{"compound": "Mn4Na4P3N", "space_group": "Cmcm, #63", "method": "r²SCAN", "theoretical density [g/cm^3]": 3.26, "cohesive energy of the solid [eV/atom]": 3.28}
{"compound": "barium tantalum selenide BaTaSe3", "space_group": "P63/mmc, #194", "method": "r²SCAN", "theoretical density [g/cm^3]": 6.91, "cohesive energy of the solid [eV/atom]": 5.04, "electronic density of states at the Fermi level N(E_F) [per eV per atom]": 0.26}
{"compound": "gadolinium platinum silicide GdPtSi", "space_group": "P63/mmc, #194", "method": "GGA-PBE", "theoretical density [g/cm^3]": 10.22, "decomposition energy ΔE_d (compound minus competing phases) [meV per atom]": 27, "cohesive energy of the solid [eV/atom]": 5.72, "electronic density of states at the Fermi level N(E_F) [per eV per atom]": 0.89}
{"compound": "ordered ZrBr1.5Cl1.5", "space_group": "P-62m, #189", "method": "r2SCAN+rVV10", "theoretical density [g/cm^3]": 3.80, "decomposition energy ΔE_d (compound minus competing phases) [meV per atom]": 11, "cohesive energy of the solid [eV/atom]": 4.39}
{"compound": "manganese uranium nitride MnU2N2", "space_group": "I4/mmm, #139", "method": "r2SCAN+rVV10", "theoretical density [g/cm^3]": 10.10, "decomposition energy ΔE_d (compound minus competing phases) [meV per atom]": 329, "cohesive energy of the solid [eV/atom]": 5.93, "electronic density of states at the Fermi level N(E_F) [per eV per atom]": 0.84}
{"compound": "iron niobium bromide FeNbBr6", "space_group": "P-1, #2", "method": "r2SCAN+U", "theoretical density [g/cm^3]": 4.72}
{"compound": "cesium sodium thallium fluoride Cs2NaTlF6", "space_group": "Fm-3m, #225", "method": "r2SCAN+rVV10", "theoretical density [g/cm^3]": 5.70, "cohesive energy of the solid [eV/atom]": 3.78}
{"compound": "KNa5O3", "space_group": "P3m1", "method": "r2SCAN+rVV10", "theoretical density [g/cm^3]": 2.44, "decomposition energy ΔE_d (compound minus competing phases) [meV per atom]": 38, "cohesive energy of the solid [eV/atom]": 3.00}
{"compound": "Ca7UP2", "space_group": "R-3m", "method": "r²SCAN", "theoretical density [g/cm^3]": 2.64, "decomposition energy ΔE_d (compound minus competing phases) [meV per atom]": 109, "cohesive energy of the solid [eV/atom]": 3.25, "electronic density of states at the Fermi level N(E_F) [per eV per atom]": 0.56}
{"compound": "CuBi2O2Br3", "space_group": "Cmcm, #63", "method": "vdW-DF3-opt2", "theoretical density [g/cm^3]": 7.14, "decomposition energy ΔE_d (compound minus competing phases) [meV per atom]": 31}
{"compound": "yttrium silver sulfide YAgS2", "space_group": "P212121, #19", "method": "r²SCAN", "theoretical density [g/cm^3]": 4.87, "decomposition energy ΔE_d (compound minus competing phases) [meV per atom]": 6, "cohesive energy of the solid [eV/atom]": 4.79}
{"compound": "Li2SCl6", "space_group": "P42/mnm, #136", "method": "r2SCAN+rVV10", "theoretical density [g/cm^3]": 2.33, "decomposition energy ΔE_d (compound minus competing phases) [meV per atom]": 108, "cohesive energy of the solid [eV/atom]": 2.61}